Simulation summary

Calculations on a substitutional Co impurity at the Si site in zinc blende SiGe (F-43m, no. 216) (an ordered alloy, charge -2, spin 3/2, about Td symmetry, nucleus: Si with 4 Ge at 2.40 to 2.41 Å, 5.53 Å from the atom with the most spin, mean of 6 alike) with DD-PBE0 on HSE06 geometries yield a N↑ − N↓ in the atom's Voronoi cell of 0.001 electrons. Calculations on Ru(OH)* → Ru* + OH* on the Al/Ru-terminated (110) surface of RuAl with RPBE//rev-vdW-DF2 (remark: this method puts whole depositions too far uphill) yield a reaction energy E<sub>rxn</sub>, non-interacting separate adsorbates of 0.36 eV. Calculations on theta-phase CuAl<sub>2</sub>, (101)[010] symmetric tilt GB, Ge on Al site (one solute atom per 0.92 nm²) with r²SCAN (remark: not checked against measurements; a lower structure of the clean boundary exists) yield a Rice-Wang strengthening energy per solute atom (positive = strengthening, negative = embrittling), solute in its most stable site on either fracture surface of -0.60 eV, a change in ideal work of separation per area, solute in its most stable free-surface site on either side of -0.10 J/m2 and an E<sub>seg</sub>^FS (substitutional in bulk CuAl<sub>2</sub> → lowest-energy site on either fracture surface, negative = bound) of -0.65 eV. With PBEsol, we obtain for the Mo adatom on single-layer 1T-PtSe<sub>2</sub> (remark: the same calculation in r2SCAN+rVV10 missed its lab check on metal adatoms; the adatom is metastable, as it's lower once it enters or rearranges the surface) an adsorption energy relative to the free atom (negative = bound) of -3.567 eV. Calculations on Na on Al's site in alpha-Al2O3 (R-3c) (charge -1, spin 1/2, about C1 symmetry, nucleus: Al with 6 O at 1.86 to 1.97 Å, 2.92 Å from the atom with the most spin) with DD-PBE0 on HSE06 geometries (remark: the isotropic part lacks core polarization) yield an a<sub>iso</sub>(²⁷Al) of -6.43 MHz and an axial part b of the aluminum-27 hyperfine interaction (A∥ = A<sub>iso</sub> + 2b) of 0.70 MHz. Calculations on the etch step F(g) → F (on the site's own C), with the surface's C-C parted (the first reaction of F• near the C-C back bond of (*C)2(*CF)CF) on F-terminated diamond(100)-(2×1) with one F per dimer atom (1.01 nm² cell) with HSE06-D3(BJ)//r2SCAN+rVV10 with a ωB97M-V cluster correction (remark: r2SCAN+rVV10 missed its lab check on barriers; another bond may react more easily; semilocal DFT tends to lower or remove radicals' barriers) yield an E<sub>a</sub> from the adsorbed state of 2.87 eV, a relative energy of the transition state, with the separated reactants as zero of 2.86 eV and a reverse barrier of 1.31 eV. Calculations on a freestanding Hf<sub>0.5</sub>Zr<sub>0.5</sub>O<sub>2</sub> membrane with (-111) faces and 6 cation layers, derived from the monoclinic P21/c polymorph (Hf and Zr in alternate planes, with 2 H2O taken up on each face, doped with 1 Sr for Hf and 1 O vacancy per 44 Å² cell, dopants in the second cation layer at the face with the higher vacuum level before doping) with PBEsol on r2SCAN+rVV10 geometries (remark: not checked against measurements; sensitive to the arrangement of H) yield a ΔE<sub>vac</sub>(doped) − ΔE<sub>vac</sub>(undoped), both taken as the originally higher-E<sub>vac</sub> face minus the originally lower one of -0.57 eV. With HSE06, we obtain for indium substituting for aluminum near the interface of amorphous Al<sub>2</sub>O<sub>3</sub> on amorphous InGa<sub>3</sub>Zn<sub>2</sub>O<sub>8</sub> (0.0 Å into the amorphous InGa3Zn2O8 from interface 2, at a site bonded to 4 O) (remark: one site in one model; shallow levels aren't counted) a preferred charge state for a Fermi level at the valence band top of amorphous InGa<sub>3</sub>Zn<sub>2</sub>O<sub>8</sub> of 2 e and a q at E<sub>F</sub> = E<sub>CBM</sub> of amorphous InGa<sub>3</sub>Zn<sub>2</sub>O<sub>8</sub> of 0.00 e. With HSE06, we obtain for a substitutional Rh impurity at the Ta site in ferroelectric lithium metatantalate (R3c, no. 161) (remark: this charge state isn't settled) a minimum Rh–O interatomic distance in charge state +3 of 1.79 Å, an off-center displacement of Rh (charge state +3) of 0.18 Å, a minimum Rh–O interatomic distance in charge state +2 of 1.81 Å, an off-center displacement of Rh (charge state +2) of 0.14 Å, a minimum Rh–O interatomic distance in charge state +1 of 1.83 Å and an off-center displacement of Rh (charge state +1) of 0.02 Å. Calculations on an O atom (bonded to 1 Ga and 2 Zn; 3.15 Å from the defect) at interstitial H (charge +1; as a hydroxyl; nearest metals Zn at 2.4 Å, Zn at 2.5 Å, Zn at 2.6 Å, Zn at 3.2 Å and Zn at 3.2 Å) in amorphous gallium zinc oxide with an atomic Ga:Zn ratio of 1:2 with HSE06 on r2SCAN geometries (remark: such values missed their lab check; a learned potential made the glass) yield a ¹⁷O quadrupole coupling constant (C_Q) of 4.88 MHz. Calculations on an O atom (bonded to 2 Ga and 1 Zn at 1.82 to 2.05 Å) in amorphous gallium zinc oxide with an atomic Ga:Zn ratio of 2:1 (defect-free, quenched sample 6) with r²SCAN (remark: such values missed their lab check; a learned potential made the glass) yield a ¹⁷O quadrupole coupling constant (C_Q) of -4.91 MHz and an asymmetry parameter of the nuclear quadrupole interaction of 0.89. Calculations on Co(CO)<sub>3</sub>(NO) adsorbed on the Si-terminated (111) face of CoSi<sub>2</sub> after preadsorption of 3.6 CO species per nm² (1.12 nm² cell) with rev-vdW-DF2 (remark: this method missed its lab check on clean surfaces; it binds differently on the clean surface) yield an adsorption energy difference from the bare surface (positive if weaker) of -0.17 eV. Calculations on surface-bound atomic boron on ruthenium (10-11) (1.5 B atoms/nm², most stable site) with rev-vdW-DF2 yield a frequency ν of the softest of the three localized B modes with the host held fixed of 389 1/cm, a ν<sub>mid</sub>(B) (middle of 3 modes, fixed host) of 564 1/cm and a largest of the three boron vibration frequencies in the rigid-lattice approximation of 568 1/cm. With RPBE//rev-vdW-DF2, we obtain for the reaction Rh(C2H4)(Cp)* → Rh(C2H4)* + (Cp)* on Rh(100) (remark: this method puts whole depositions too far uphill; a bond is so stretched that an adsorbate may be little more than its pieces; a pose with a barely broken bond is lower) a reaction energy E<sub>rxn</sub>, non-interacting separate adsorbates of -0.73 eV. Calculations on CH<sub>3</sub>CH<sub>2</sub>CH<sub>3</sub>* → CH<sub>3</sub>CH<sub>2</sub>CH<sub>2</sub>* + H*, Al/Cu-terminated η2-CuAl(001), axes b < c < a with RPBE//rev-vdW-DF2 yield an E<sub>TS</sub> relative to the gas-phase reactant of 1.67 eV. With ωB97M-V/SMD//B3LYP-D4, we obtain for the oxidation of the silicon model compound Si(SiH<sub>3</sub>)<sub>3</sub>–H at the Si–H bond with HO<sub>2</sub>⁻ in water (no further explicit waters, etchant at 1 mol/L, multistep oxidation) (remark: this method missed its lab check; B3LYP-D4 and ωB97M-V disagree, so the saddle may be misplaced; probably too high, as this functional overestimates saddles with a long O-O bond; with so few waters the barrier may be far off) a gas-phase electronic contribution to the activation free energy at 25 °C of 95.8 kJ mol⁻¹, an implicit-solvent correction to the activation free energy at 25 °C of -12.9 kJ mol⁻¹, a zero-point energy contribution to the Gibbs free energy of activation at 25 °C of -7.7 kJ mol⁻¹, a ΔH‡_thermal (25 °C, excl. ZPE) of -0.4 kJ mol⁻¹ and a -TΔS term in the Gibbs free energy barrier at 25 °C of 0.8 kJ mol⁻¹. With r2SCAN+rVV10, we obtain for wurtzite AlN with O on 6.25% of the anion sites and compensating vacancies on 2.08% of the cation sites ((0001) film at -2% biaxial strain, Al47N45O3 cell, uniform polarization reversal through the layered hexagonal structure) a half of the polarisation reversal 2P_s along the c-axis of 140.5 μC/cm², a mean displacement of the anion sublattice relative to the cation sublattice of 1.238 Å and a path-averaged dynamical charge of the anion of -2.85 e. Calculations on a TiO<sub>2</sub>/SiO<sub>2</sub> superlattice (anatase structure, (100) orientation) (3 and 1 cation planes in turn, stress-free, space group Pmma, the ideal anatase cell's axes) with PBEsol (remark: not checked against measurements) yield an a of 3.692 Å, a cell length b of 3.724 Å, a length of lattice vector c of 9.304 Å and a formula-unit volume of 31.98 Å^3. Calculations on an In atom (bonded to 5 O; 2.75 Å from the defect) at an O vacancy holding one H (charge +1; as H on metal; the missing O was bonded to 3 In and 1 Zn; nearest metals In at 2.2 Å, In at 2.3 Å, Zn at 2.7 Å, In at 2.7 Å and Zn at 3.6 Å) in non-crystalline In–Ga–Zn oxide with [In]:[Ga]:[Zn] = 10:1:1 with r²SCAN (remark: not checked against measurements; a learned potential made the glass; without the cell's charged background, about 0.2 eV higher per unit of positive charge; with the core hole its sign may differ) yield an initial-state In 1s core-level shift (CLS) from the mean In binding energy in the defect-free film of 0.35 eV and an initial-state contribution to the In 1s binding energy shift, referenced to the same atom with no defect present of 0.17 eV. With PBE0-D3(BJ)//ωB97X-D3(BJ), we obtain for gaseous SbCl2(OtBu) (name: (tert-butoxo)dichloroantimony) (remark: not checked against measurements) an ionisation energy (vertical) of 9.79 eV, an EA (adiabatic) of 1.55 eV and a vertical photodetachment energy of the anion of 3.14 eV. With r2SCAN on HSE06 geometries, we obtain for As on Ge's site next to a vacancy of O in rutile GeO2 (P42/mnm) (charge 0, spin 1/2, about Cs symmetry, nucleus: O with 2 Ge at 1.82 to 1.86 Å and 1 As at 1.99 Å, 4.59 Å from the atom with the most spin) (remark: this charge is never the stable one) a quadrupolar coupling constant χ of oxygen-17 of 7.14 MHz and a N↑ − N↓ in the atom's Voronoi cell of 0.043 electrons. With r2SCAN+rVV10, we obtain for the reaction La-O + CH3OH → La-OCH3 + H-O of one molecule with one La-O bond in amorphous LaAlO3 (at one 2.37 Å bond picked for a low product, with the attacked La bonded to 6 O, and the leaving O to 4 La at angles of 96°, 115° and 138° to the bond) (remark: this method missed its lab check on reaction energies; a learned potential made the glass; other bonds change too; the search is unsure in glasses with a metal; the molecule splits at another bond first; the attacked bond doesn't fully break) an energy of reaction from the separated gas molecule and glass, negative when energetically favored of -1.37 eV. With rev-vdW-DF2, we obtain for an ordered monolayer of the thiol C8H18S (R-SH → RS* + ½ H2, R = octyl) on bare θ-TaN(0001), ending in Ta (3.84 molecules per nm², 2 per cell) (remark: not checked against measurements; the uncoated surface has a lower, rebuilt form) a monolayer formation energy per molecule from the uncoated substrate and the vapor (negative values favorable) of -3.51 eV and a ΔE<sub>rxn</sub> per unit area (vs uncoated surface + gas, negative if exothermic) of -13.5 eV/nm². With HSE06, we obtain for the complex formed by a Cl interstitial and a substitutional Se atom in diamond cubic elemental silicon (net spin 0 μB at charge +1 and 1 μB at charge 0) (remark: it has rearranged away from the named sites; depends on the cell's size; such energies were too low in their lab check) a vertical absorption energy for exciting an electron from the defect at charge 0 to the conduction band of 0.08 eV, a vertical transition energy for radiative hole capture, initial charge state 0 of 1.06 eV and a vertical photoionization energy for hole emission from charge state +1 of 1.10 eV. With r2SCAN-D4//ωB97X-D3(BJ), we obtain for the gas-phase dissociative electron attachment e⁻ + RhCp(NCMe) → Rh(NCMe)⁻ + Cp (NCMe: acetonitrile) (remark: not checked against measurements; a ground state's spin is unsure) a thermodynamic energy threshold E<sub>thr</sub> at 0 K of 2.74 eV. Calculations on an O atom (bonded to 1 In and 2 Ga; 2.39 Å from the defect) at interstitial H (charge -1; as a hydroxyl; nearest metals Ga at 2.6 Å, Ga at 2.6 Å, Ga at 2.7 Å, Ga at 2.8 Å and Ga at 3.0 Å) in amorphous indium gallium oxide with an atomic In:Ga ratio of 1:5 with HSE06 on r2SCAN geometries (remark: such values missed their lab check; a learned potential made the glass; metals trap two of the electrons, and in HSE06 such forms are almost never as stable as charge +1; includes a lasting rearrangement of the glass) yield a ¹⁷O quadrupole coupling constant (C_Q) of 6.01 MHz. With r2SCAN+rVV10, we obtain for a top Al atom (originally bonded to 6 F) carrying 3 HCOO (the surface has 3 F fewer) on six-coordinate site of α-AlF<sub>3</sub>(01-12) (1.92 nm² cell) (remark: a state may be metastable) a net Bader charge on the Al atom of 2.64 e, a total Bader charge of the ligands of -2.55 e, an outward relaxation of the Al atom of -0.05 Å, a shortest bond distance from the Al atom to the surface of 1.78 Å and a number of remaining Al–surface bonds of 3. With HSE06+D3(BJ), we obtain for a selenium vacancy close to the h-BN/ML-WSe<sub>2</sub> interface (1.6 Å into the monolayer WSe2 from interface 1) (remark: one site in one model; includes a wider rearrangement of the stack; this method missed its lab check) a (0/-1) charge transition level above the VBM of monolayer WSe<sub>2</sub> of 1.26 eV. Calculations on Sn interstitial in a-TiO<sub>2</sub> (charge +2, mean over cells' lowest sites) with r²SCAN (remark: a learned potential made the glass) yield a net Bader charge of Sn of 1.53 e and a net spin moment of 0.0 μ_B. With ωB97X-D3(BJ), we obtain for the transition state of the gas-phase protolysis Pt(MeCp)(CH3)3 + CH3C(O)OH → Pt(CH3C(O)O)(CH3)3 + MeCpH (singlet path; MeCpH: 1-methylcyclopentadiene) a length of the forming H–C bond of 1.41 Å and a Mayer bond order of the incipient H···C bond of 0.48. Calculations on a Ni interstitial in tetragonal Ti<sub>2</sub>CN (I4<sub>1</sub>/amd, no. 141) (an ordered alloy) with r²SCAN (remark: not checked against measurements) yield a solution energy of Ni relative to bulk Ni of 5.24 eV. Calculations on the reaction Si-O + HCl → Si-Cl + H-O of one molecule with one Si-O bond in amorphous phase of HfSiO<sub>4</sub> (at one 1.62 Å bond picked as typical, with the attacked Si bonded to 4 O, and the leaving O to 2 Si at an angle of 138° to the bond) with PBE0-D3(BJ) on r2SCAN+rVV10 geometries (remark: not checked against measurements; a learned potential made the glass; other bonds change too; the search is unsure in glasses with a metal) yield a pre-reactive complex energy relative to the separated reactants (free molecule and empty glass) of 0.86 eV.